We ran r²SCAN+rVV10 on (cyclopentadienyl)tris(dimethylamido)hafnium adsorbed on a full inhibitor layer of HCOOH (bound by HCOOH → CHO2* + ½ H2; 7.4 per nm²), less one molecule per cell, on clean W(110) surface (1.48 nm² of surface per supercell) and found that its shortest distance from the molecule's Hf to an inhibitor's H is 2.93 Å, its height of the precursor's Hf above the undisturbed layer's top heavy atom is 3.7 Å and its net Bader charge of the adsorbed molecule is 0.02 e.

When the reaction [C4H9S]* + HfCl4 → Cl* + [C4H9S]HfCl3 at a full inhibitor layer of butanethiol (bound by BuSH → C4H9S* + ½ H2; 5.6 per nm²), less one molecule per cell, on pristine TiN(100) (10 Pa gas pressure, 1.78 nm² cell) is calculated with transition-state theory on optB88-vdW//r²SCAN+rVV10 (remark: not checked against measurements; in the adsorbed product the ligand only bridges to the surface; other bonds change too; the reference layer relaxed to a lower form; the separated products may be too high; with estimated vibrations), the Arrhenius activation energy of desorption of the gaseous product (250 °C) is 1.01 eV and the log10 of the rate constant of desorption of the gaseous product in s⁻¹ (250 °C) is 10.7.